Task: estimate the r2SCAN result for a VPd$_3$ contact on aluminum nitride (0001).
Answer: interfacial energy 1.89 J/m²

Q: What does r²SCAN+rVV10 give for Pt(111) on YPO4(100) (zircon structure) (remark: this method failed a lab check: a work of adhesion's change between two substrates)?
A: The work of interfacial separation per unit area is 0.82 J/m², the W$_{adh}$ (upper limit 2 × metal surface energy) is 0.82 J/m² and the contact angle θ is 128 degrees.

Q: What does r²SCAN+rVV10 give for indium monoselenide (0001) (P6$_3$/mmc)/orthorhombic TcP$_3$ (100)?
A: The interface separation energy is 0.26 J/m², the minimum atom–atom distance between film and substrate is 3.23 angstrom and the interface dipole is -0.08 eV.

Q: What does r2SCAN give for a Ru$_2$Si contact on silicon (111), with segregated S?
A: The interfacial energy is 0.03 J/m².

Task: estimate the r²SCAN with HSE06 band edges result for a VNi$_3$ contact on H-terminated diamond (110) (remark: this method failed its lab check).
Answer: E$_c$ − E$_F$ at the interface 4.80 eV and E$_F$ − E$_v$ at the interface 0.49 eV

Q: What does r²SCAN+rVV10 give for R-3 ZnTiO3(10-14) on Cc Cu2GeS3(010)?
A: The interface separation energy is 0.98 J/m², the minimum atom–atom distance between film and substrate is 1.83 angstrom and the interface dipole is -0.69 eV.

Q: What does r²SCAN+rVV10 give for Fm-3m CoSi2(111) on Pm-3m RbHgF3(100)?
A: The minimum atom–atom distance between film and substrate is 1.65 angstrom and the interface dipole is 0.90 eV.

Q: What does r²SCAN+rVV10 with HSE06 band edges give for a CuAu (101) coating on lithium fluoride (001)?
A: The E$_c$ − E$_F$ at the interface is 6.84 eV.

Task: estimate the r²SCAN+rVV10 result for an aluminum (111) coating on lithium chloride (110) (remark: this method failed a lab check: a work of adhesion's change between two substrates).
Answer: work of interfacial separation per unit area 0.33 J/m², W$_{adh}$ (upper limit 2 × metal surface energy) 0.33 J/m² and contact angle θ 133 degrees

Task: estimate the r²SCAN with HSE06 band edges result for the interface between CoPt and a-HfSiO$_4$ (remark: a learned potential made the glass; doubtful).
Answer: E$_F$ − E$_v$ at the interface 3.883 eV

Q: What does r²SCAN+rVV10 give for cubic barium stannate (100)/cubic ScPtSb (100)?
A: The interface separation energy is 1.95 J/m², the minimum atom–atom distance between film and substrate is 1.95 angstrom and the interface dipole is -0.25 eV.

Task: estimate the r²SCAN+rVV10 result for tetragonal tantalum dioxide (100)/trigonal zirconium disulfide (0001).
Answer: minimum atom–atom distance between film and substrate 2.90 angstrom and interface dipole -0.71 eV

Q: What does r2SCAN give for Nb3Pt on Si(110)?
A: The interfacial energy is 0.32 J/m².

Task: estimate the r²SCAN+rVV10 result for Pnma YAlO3(110) on P63/mmc Co(10-11) (remark: this method missed its lab check).
Answer: film's through-thickness static dielectric constant κ 16.1

Q: What does r²SCAN+rVV10 with HSE06 band edges give for P6/mmm YSi2(10-10) on C2/m Al2O3(100) (remark: this method failed a lab check: a barrier's change between two metals on one substrate)?
A: The E$_c$ − E$_F$ at the interface is 2.66 eV and the E$_F$ − E$_v$ at the interface is 3.98 eV.

Q: What does r²SCAN+rVV10 give for a CuPd (110) coating on MoN-terminated molybdenum mononitride (11−20)?
A: The work of interfacial separation per unit area is 3.19 J/m², the W$_{adh}$ (upper limit 2 × metal surface energy) is 3.19 J/m², the contact angle θ is 51 degrees and the interfacial distance is 2.11 angstrom.

Task: estimate the r²SCAN+rVV10 result for Fm-3m AcH2(110) on Fd-3m LuIr2(110).
Answer: interface separation energy 2.99 J/m², minimum atom–atom distance between film and substrate 1.64 angstrom and contact potential difference Φ(AcH$_2$) − Φ(LuIr$_2$) -2.91 eV

Q: What does r2SCAN give for crystalline Hf3NbN4 on amorphous HfO2 with 4.5 O/nm² between them (remark: a learned potential made the glass)?
A: The work function of the separated electrode is 5.683 eV.

Task: estimate the r2SCAN result for the interface between Zr$_3$Hf and a-ZrO$_2$ (remark: a learned potential made the glass).
Answer: work function of the separated electrode 3.509 eV and ideal work of separation with unrelaxed surfaces 4.217 J/m²

Q: What does r2SCAN give for the interface between crystalline WAlC$_2$ and a-HfO$_2$ (remark: a learned potential made the glass; this method failed its lab check)?
A: The effective workfunction Φ$_{eff}$ is 4.358 eV.

Task: estimate the r²SCAN+rVV10 result for P213 RhSi(110) on P-4m2 InGaAs2(112) [zincblende (110)] (remark: this method failed a lab check: work of separation).
Answer: interface separation energy 1.31 J/m²

Q: What does r²SCAN+rVV10 give for orthorhombic osmium diphosphide (010)/tetragonal strontium peroxide (001)?
A: The interface separation energy is 1.03 J/m², the minimum atom–atom distance between film and substrate is 1.51 angstrom and the interface dipole is 0.06 eV.

Q: What does r²SCAN+rVV10 with HSE06 band edges give for Cd(0001) on Si3N4(0001) (β-silicon nitride structure)?
A: The E$_c$ − E$_F$ at the interface is 4.24 eV.

Q: What does r2SCAN give for the interface between crystalline WAlC$_2$ and a-Al$_2$O$_3$ (remark: a learned potential made the glass; this method failed its lab check)?
A: The effective workfunction Φ$_{eff}$ is 4.142 eV.